- (110)-oriented Ti3Zn2Ga surface (P4/mmm), 4.0 Å thin film: HSE06 hybrid DFT (remark: doubtful: the k-mesh, or the interpolation on it, may be too coarse) mean density of states in a window of roughly ±0.2 eV centred on EF 0.827 states/eV per atom
- Ta2WMo (P4/mmm): r2SCAN meta-GGA mean density of states in a window of roughly ±0.2 eV centred on EF 0.723 states/eV per atom, mean Fermi velocity ⟨vF⟩ 6.417 10⁵ m/s
- NiSi (C2/m): DFT (PBEsol) mean density of states in a window of roughly ±0.2 eV centred on EF 0.295 states/eV per atom, mean Fermi velocity ⟨vF⟩ 6.602 10⁵ m/s
- (10-11)-oriented Au6Zn8Ga surface (R-3), 11.9 Å thin film: DFT (PBEsol) (remark: doubtful: the cells may differ in a second way, such as a distortion that only some of them made, so their differences needn't come from the stated change) mean density of states in a window of roughly ±0.2 eV centred on EF 0.287 states/eV per atom
- PtGaGe (F-43m): v2-sregTM mean density of states in a window of roughly ±0.2 eV centred on EF 0.329 states/eV per atom, mean Fermi velocity ⟨vF⟩ 9.299 10⁵ m/s
- Nb6FeAs2 (P-62m), (10-10) surface, 6.1 Å film: DFT (PBEsol) mean density of states in a window of roughly ±0.2 eV centred on EF 0.936 states/eV per atom
- (010)-oriented La5IrGa2 surface (Pbam), 12.1 Å thin film: r²SCAN+SOC mean density of states in a window of roughly ±0.2 eV centred on EF 1.015 states/eV per atom
- (110)-oriented Hf2CN surface (P4/nmm), 9.1 Å thin film: HSE06 hybrid DFT mean density of states in a window of roughly ±0.2 eV centred on EF 0.117 states/eV per atom
- (11-20)-oriented Ba3Au surface (R-3m), 13.8 Å thin film: DFT (PBEsol) mean density of states in a window of roughly ±0.2 eV centred on EF 1.238 states/eV per atom
- (110)-oriented Pd5Ag2 surface (C2/c), 9.0 Å thin film: DFT (PBEsol) mean density of states in a window of roughly ±0.2 eV centred on EF 1.454 states/eV per atom
- Hf2TaS5Te (Cm), 2D sheet, 2-layer: rVV10 mean density of states in a window of roughly ±0.2 eV centred on EF 0.368 states/eV per atom
- Mn3N2, (101) thin film, thickness ≈ 11 Å, Cd substituted for the outermost Mn: r2SCAN meta-GGA mean density of states in a window of roughly ±0.2 eV centred on EF 0.547 states/eV per atom, spin polarization near the Fermi level 16.76 %, maximum site-projected spin moment 2.983 μB
- BaGa2Al4 (Cmmm): vdW-DF2 (remark: doubtful) mean density of states in a window of roughly ±0.2 eV centred on EF 0.301 states/eV per atom
- (001)-oriented Cu2Al surface (I4_1/amd), 11.1 Å thin film: DFT (PBEsol) mean density of states in a window of roughly ±0.2 eV centred on EF 0.277 states/eV per atom
- (010)-oriented TiMo surface (Pmmn), 7.9 Å thin film: v2-sregTM mean density of states in a window of roughly ±0.2 eV centred on EF 1.111 states/eV per atom
- (010)-oriented IrIn3 surface (Pnma), 4.2 Å thin film: HSE06 hybrid DFT mean density of states in a window of roughly ±0.2 eV centred on EF 0.652 states/eV per atom
- U2N2Te (I4/mmm): PBEsol+SOC mean density of states in a window of roughly ±0.2 eV centred on EF 1.561 states/eV per atom, maximum site-projected spin moment 1.573 μB, largest magnitude of the atomic orbital moment μL 1.749 μB
- (11-20)-oriented SrAu2AgZn2 surface (P-3m1), 4.5 Å thin film: HSE06 hybrid DFT (remark: doubtful) mean density of states in a window of roughly ±0.2 eV centred on EF 0.308 states/eV per atom
- Pd2Au2Bi (P4/mbm): r2SCAN meta-GGA mean density of states in a window of roughly ±0.2 eV centred on EF 0.449 states/eV per atom
- BaGa2Ge2 (Cmcm), (100) surface, 8.8 Å film: HSE06 hybrid DFT mean density of states in a window of roughly ±0.2 eV centred on EF 0.242 states/eV per atom
- WInO4 (Cmmm): HSE06 hybrid DFT mean density of states in a window of roughly ±0.2 eV centred on EF 0.104 states/eV per atom
- (010)-oriented YWO4 surface (Cmmm), 3.4 Å thin film: DFT (PBEsol) mean density of states in a window of roughly ±0.2 eV centred on EF 0.579 states/eV per atom
- (001)-oriented Ag2In surface (Pnma), 13.2 Å thin film: rev-vdW-DF2 mean density of states in a window of roughly ±0.2 eV centred on EF 0.375 states/eV per atom
- CrRhAs (P-62m), (10-10) surface, 5.5 Å film: AM05 (remark: not the ground state) mean density of states in a window of roughly ±0.2 eV centred on EF 0.755 states/eV per atom, spin polarization near the Fermi level 32.94 %, maximum site-projected spin moment 3.602 μB